Formula  Symmetry  System  Method  Remark  Formation enthalpy [eV]
Hf₂NbMoN₄  #187  neutral V_N defect (next to 3 Hf and 3 Nb), supercell size: 32 atoms, reference: pure elements  DFT-PBEsol  -  3.35
NbMoSSe3  P3m1  neutral Nb vacancy, 24-atom cell, from the pure elements  PET-OMat-S (machine-learned potential)  doubtful: it includes the strain energy of another functional's geometry  3.87
LaSc₂BiO₆  #146  neutral Biᵢ defect, supercell size: 30 atoms, reference: pure elements  SevenNet-l3i5+D3(BJ) (machine-learned potential)  -  5.52
AlAs  #205  neutral Alᵢ defect, aluminum-rich, 32 atoms/cell  PBE+D3  doubtful: it includes the strain energy of another functional's geometry  2.52
Na₂SrCdSb₂  #26  neutral V_Cd defect, supercell size: 24 atoms, reference: pure elements  DFT (LDA)  doubtful: it includes the strain energy of another functional's geometry  1.83
spinel CdIn₂O₄  #227  neutral V_Cd defect, supercell size: 28 atoms, reference: pure elements  revPBE+D3(BJ)  doubtful: it includes the strain energy of another functional's geometry  5.96
HfZr₂TiN₄  #160  neutral V_Zr defect (site 2 of 2), supercell size: 32 atoms, reference: pure elements  DFT-PBEsol  -  3.12
CdI2-type FeI₂  -  neutral V_I defect, iodine-rich, 24 atoms/cell  optB88-vdW  doubtful: it includes the strain energy of another functional's geometry  1.86